First-principles data

The 193Ir Mössbauer spectrum of Ba6Ir2Au (P-31m) was studied in r2SCAN, where its quadrupole splitting (Ir) equals -0.68 mm/s, its field gradient Vzz (Ir) equals -4.42 ×10²¹ V/m² and its field gradient's asymmetry (Ir) equals 0.00.
LaAuZn4 (No. 63) was studied in r2SCAN, where its field gradient Vzz (Au) equals 8.94 ×10²¹ V/m² and its field gradient's asymmetry (Au) equals 0.63.
Within r2SCAN+U+rVV10, Cu2AuF8 (P-1) is found to have a net magnetic moment of 0.27 μB per atom.
The Mössbauer hyperfine parameters of 197Au in PdAu2Sn3 (No. 167) was studied in r2SCAN, where its quadrupole splitting (Au) equals -1.62 mm/s, its field gradient Vzz (Au) equals -15.3 ×10²¹ V/m² and its field gradient's asymmetry (Au) equals 0.00.
SrPdAs (No. 187) was studied in r2SCAN, where its daylight through a 10 nm film equals 44 %.
Within r2SCAN+SOC, hole carriers in 8H-zinc sulfide is found to have a Seebeck coefficient at 600 K (doping 1e+21 per cm³) of 116 μV/K.
Within r2SCAN, ordered Ba0.75Sr0.25Si2O2N2 (No. 1) is found to have a refractive indices for light polarised (at θ = 6° from z and φ = 68° from x) of 1.824, a refractive indices for light polarised (at θ = 85° from z and φ = −94° from x) of 1.862 and a refractive indices for light polarised (at θ = 88° from z and φ = 176° from x) of 1.883.
N-type carriers in ordered GeTe0.8Se0.2 (No. 139) was studied in HSE06+SOC, where its Seebeck coefficient at 900 K (doping 1e+19 per cm³) equals 4 μV/K.
Within HSE06, hole carriers in magnesium metasilicate orthopyroxene (remark: The holes are so heavy that they may hop rather than move in bands, which the calculation assumes) is found to have a Seebeck coefficient at 900 K (doping 1e+18 per cm³) of 798 μV/K, a Seebeck coefficient at 900 K (doping 1e+19 per cm³) of 599 μV/K, a Seebeck coefficient at 900 K (doping 1e+20 per cm³) of 401 μV/K and a Seebeck coefficient at 900 K (doping 1e+21 per cm³) of 200 μV/K.
Antimony at the germanium position in CaGe4O9 (No. 5) (2a position (0, 0.69, 0), optimal growth conditions for forming this defect) was studied in r2SCAN with HSE06 band edges, where its formation energy with Fermi level at valence band top (charge +1) equals -3.05 eV and its formation energy with Fermi level at valence band top (charge -1) equals 6.07 eV.
Ga2Te2S (No. 9) was studied in r2SCAN+rVV10, where its rms displacement at 298 K (Ga, a) equals 0.119 Å, its rms displacement at 298 K (Ga, b) equals 0.119 Å, its rms displacement at 298 K (Ga, c) equals 0.110 Å, its rms displacement at 298 K (Te, a) equals 0.135 Å, its rms displacement at 298 K (Te, b) equals 0.119 Å and its rms displacement at 298 K (Te, c) equals 0.137 Å.
Co3Ge2 (No. 187) was studied in r2SCAN+SOC, where its magnetic anisotropy constant equals 0.46 MJ/m³ and its magnetic anisotropy energy equals 0.092 meV per magnetic atom.
Within r2SCAN+SOC, Mn3NiRh4 (No. 47) is found to have an orbital moments (spins along c, Ni) of 0.036 μB.
Within r2SCAN, AuIrF6 (No. 2) is found to have a calculated band gap with spin-orbit coupling of 0.50 eV.
Within r2SCAN+SOC, Hf2Fe (No. 140) is found to have an orbital moments (spins along a, Fe) of 0.020 μB.
CaNiP4O12 (No. 15) (for T = 300 K) was studied in r2SCAN+U, where its lattice thermal conductivity equals 2.3 W/(m K), its isotopically pure lattice thermal conductivity equals 2.3 W/(m K), its lattice thermal conductivity in 100 nm grains equals 1.8 W/(m K), its lattice thermal diffusivity equals 1.1 mm²/s and its heat capacity weighted anharmonic linewidth percent of frequency equals 2.0.